DFT results

revTPSS gives a neutral Bi interstitial (Bi_i) in YRh2Bi2 intermetallic (space group Pmmn) (30-atom cell, from the pure elements) (remark: doubtful: it includes the strain energy of another functional's geometry) a formation enthalpy of 1.36 eV.